DFT results

Calculations on a freestanding 1.11 nm (001) film of nickel monosilicide (NiSi) (Pnma) (16 atomic planes, both surfaces ending in Si 0.59 Å above the adjacent Ni plane as cut) with DFT-r2SCAN (remark: this method missed its lab check on elements' work functions) yield a work function of 4.51 eV.
With RPBE//r2SCAN+rVV10, we obtain for bare Mo(100) following sulfur adsorption, 2.5 × 10¹⁴ cm⁻² S added (surface unit cell of 0.79 nm²) (remark: r2SCAN+rVV10 missed its lab check on level shifts; r2SCAN+rVV10's magnetism here may be an artefact) a work function of 3.86 eV and a change in work function from the unmodified surface of -0.05 eV.
Calculations on a pseudomorphic Au film on Ag(110) (3-ML overlayer) with r2SCAN+rVV10 yield a work function of 5.06 eV, a shortest distance from the first layer to substrate Ag of 2.86 Å, a Bader charge per atom of the first layer of -0.14 e, a magnitude of the top layer's Hirshfeld spin moment per atom of 0.00 μB and a top layer's d-band centre relative to the Fermi level of -3.49 eV.
With r2SCAN+rVV10, we obtain for a pseudomorphic Ti film on Mg(0001) (3-ML overlayer) a work function of 3.85 eV, a shortest distance from the first layer to substrate Mg of 3.06 Å, a magnitude of the top layer's Hirshfeld spin moment per atom of 2.06 μB and a top layer's d-band centre relative to the Fermi level of 1.33 eV.
Calculations on bare Ag(111) following iodine adsorption, 3.5 × 10¹⁴ cm⁻² I added (surface unit cell of 0.86 nm²) with r2SCAN+rVV10 (remark: this method missed its lab check on level shifts) yield a work function of 4.95 eV and a change in work function from the unmodified surface of 0.45 eV.
Calculations on CHC adlayer on Si-terminated CoSi$_2$(111) (1.12 nm² surface supercell) with rev-vdW-DF2 yield a work function (4.5 per nm²) of 4.24 eV, a mean Bader charge per adsorbate (4.5 per nm²) of -1.40 e, a work function (5.4 per nm²) of 3.90 eV, a mean Bader charge per adsorbate (5.4 per nm²) of -1.26 e, a work function (6.3 per nm²) of 3.61 eV and a mean Bader charge per adsorbate (6.3 per nm²) of -1.12 e.
With PBEsol on rescaled r2SCAN geometries, we obtain for a free-standing 1.83 nm diameter [110] nanowire of RhAl (Pm-3m) (84 atoms per repeat, as Al42Rh42) (remark: this method missed its lab check on elements' work functions) a work function of 4.25 eV.
With rev-vdW-DF2, we obtain for surface-bound SiH on the (111) facet of nickel (0.85 nm² surface supercell) (remark: lies above a mixture of thinner and denser layers in rev-vdW-DF2) a work function (10.6 per nm²) of 4.28 eV and a mean Bader charge per adsorbate (10.6 per nm²) of 0.41 e.
Calculations on a freestanding 0.37 nm (10$\bar{1}$0) film of niobium disilicide (NbSi$_2$) (P6$_2$22) (5-atomic-layer slab with two Si-terminated surfaces, each cleaved 0.66 Å above the underlying Si layer) with RPBE on rescaled r2SCAN geometries (remark: this method missed its lab check on elements' work functions) yield a work function of 4.48 eV.
With r2SCAN+rVV10, we obtain for bare Al(110) following iodine adsorption, 13.3 × 10¹⁴ cm⁻² I added (surface unit cell of 0.90 nm²) (remark: a rebuilt layer, which a real surface needn't reach; this method missed its lab check on level shifts) a work function of 3.95 eV and a change in work function from the unmodified surface of -0.23 eV.
With rev-vdW-DF2, we obtain for atomic H adlayer on Si-terminated tetragonal MoSi$_2$(112) (1.24 nm² surface supercell) a work function (0.8 per nm²) of 4.61 eV, a mean Bader charge per adsorbate (0.8 per nm²) of -0.62 e, a work function (2.4 per nm²) of 4.74 eV, a mean Bader charge per adsorbate (2.4 per nm²) of -0.62 e, a work function (4.8 per nm²) of 4.86 eV and a mean Bader charge per adsorbate (4.8 per nm²) of -0.58 e.
Calculations on a freestanding 0.85 nm (0001) film of ruthenium (Ru) (P6$_3$/mmc) (4-layer slab) with RPBE on rescaled r2SCAN geometries (remark: this method missed its lab check on elements' work functions) yield a work function of 4.80 eV.